Computed values

α-cristobalite SiO<sub>2</sub>(101) (4.9 single silanols per nm²) with adsorbed SiCl<sub>2</sub>, 0.61 intact molecules per nm² by r²SCAN+rVV10 (remark: at best metastable, as a reacted form is lower in r2SCAN+rVV10) → shortest interfacial Si-O bond, adsorbate Si to substrate O 1.99 Å, O-H(surf)···Cl hydrogen bond length (shortest, H···Cl) 2.23 Å, largest Si-Cl bond length change, adsorbed minus free molecule 0.089 Å
SiH<sub>2</sub> on Si(100)-(2×1) where every dimer carries one OH on one atom and one H on the other, the OH always on the same side of the row, 0.85 intact molecules per nm² by r²SCAN+rVV10 (remark: at best metastable, as a reacted form is lower in r2SCAN+rVV10) → shortest interfacial Si-O bond, adsorbate Si to substrate O 1.89 Å, largest Si-H bond length change, adsorbed minus free molecule -0.016 Å
SiCl<sub>4</sub> on θ = 0.25 ML O (fcc hollows, 2×2) on Pt(111), 0.94 intact molecules per nm² by rev-vdW-DF2 (remark: partly dissociated, with a bond stretched by over 18%; at best metastable, as a reacted form is lower in r2SCAN+rVV10; a bond of the surface opens) → shortest interfacial Si-O bond, adsorbate Si to substrate O 1.74 Å
SiH<sub>2</sub> on Ru(0001) bearing a (2×2) quarter layer of O at hcp sites, 0.99 intact molecules per nm² by vdW-DF2 (remark: a bond of the surface opens) → shortest interfacial Si-O bond, adsorbate Si to substrate O 1.64 Å